Calculated properties

crystal  symmetry  system  method  remark  result
CdI2-type HfS2  -  Na_Hf  r2SCAN+rVV10 with HSE06 band edges  a charge may not be stable; a further charge may be stable  maximum stable charge state, q_max 1 e
Mg3CdTe4  P-43m  interstitial Ta, an ordered alloy  HSE06  a lower state may be missing; a charge may not be stable; this method missed its lab check  maximum stable charge state, q_max 3 e
O6Pb2TiZr  R3m  Ni_Ti  DD-RSH-CAM  this method missed its lab check  maximum stable charge state, q_max 2 e; lowest stable defect charge state -2 e
cubic AsB  -  Sc_B  DD-RSH-CAM  -  maximum stable charge state, q_max 1 e; lowest stable defect charge state 0.00 e
Al3As4In  P-43m  Pb_In, alloy with an ordered atomic arrangement  DD-RSH-CAM  this method missed its lab check  maximum stable charge state, q_max 1 e; lowest stable defect charge state -1 e
normal spinel Al2MgO4  -  Be_Mg  r2SCAN with HSE06 band edges  -  maximum stable charge state, q_max 1 e; lowest stable defect charge state 0.00 e
rhombohedral AlLaO3  R-3c  W_La  HSE06  -  maximum stable charge state, q_max 3 e
tetragonal ordered Mg0.5Zn0.5Se  No. 115  B atom occupying a Zn lattice site, an ordered alloy  DD-RSH-CAM  this method missed its lab check  maximum stable charge state, q_max 1 e; lowest stable defect charge state -1 e
AlGaSb2  P-4m2  Na_i, alloy with an ordered atomic arrangement  r2SCAN+rVV10 with HSE06 band edges  a lower state may be missing  maximum stable charge state, q_max 1 e; lowest stable defect charge state 0.00 e
sapphire (Al2O3)  -  C_O  r2SCAN with HSE06 band edges  a charge may not be stable; the carriers may be the host's own; a further charge may be stable  maximum stable charge state, q_max 6 e
AlGa3P4  P-43m  Ge_P, alloy with an ordered atomic arrangement  r2SCAN with HSE06 band edges  this method missed its lab check  maximum stable charge state, q_max 1 e; lowest stable defect charge state -1 e
BiSbTe3  P2/m  Pd_Sb, alloy with an ordered atomic arrangement  DD-RSH-CAM  a further charge may be stable; this method missed its lab check  maximum stable charge state, q_max 0.00 e
CN4Si2  Aea2  Co_Si  HSE06  a further charge may be stable; this method missed its lab check  maximum stable charge state, q_max 1 e; lowest stable defect charge state -2 e
2H-MoSe2  P6_3/mmc  Fe_i  r2SCAN+rVV10 with HSE06 band edges  a lower state may be missing; a charge may not be stable  maximum stable charge state, q_max 2 e
MgZn3Se4  P-43m  Hf on Zn's site, an ordered alloy  r2SCAN with HSE06 band edges  -  maximum stable charge state, q_max 2 e; lowest stable defect charge state 0.00 e
rhombohedral BaO3Ti  -  Sc_Ti  r2SCAN with HSE06 band edges  this method missed its lab check  maximum stable charge state, q_max 1 e; lowest stable defect charge state -1 e
2H-MoTe2  -  K_Mo  r2SCAN+rVV10 with HSE06 band edges  a further charge may be stable  maximum stable charge state, q_max 1 e; lowest stable defect charge state -2 e
galena (PbS)  Fm-3m  Si_Pb  DD-RSH-CAM  this method missed its lab check  maximum stable charge state, q_max 2 e; lowest stable defect charge state 0.00 e
Al7GaN8  Cm  Sc_Ga, alloy with an ordered atomic arrangement  r2SCAN with HSE06 band edges  -  maximum stable charge state, q_max 1 e; lowest stable defect charge state 0.00 e
rhombohedral Bi2Se3  -  C_i  r2SCAN+rVV10 with HSE06 band edges  a lower state may be missing; this method missed its lab check  maximum stable charge state, q_max 4 e
Al3GaP4  P-43m  C_Al, alloy with an ordered atomic arrangement  HSE06  this method missed its lab check  maximum stable charge state, q_max 1 e; lowest stable defect charge state -1 e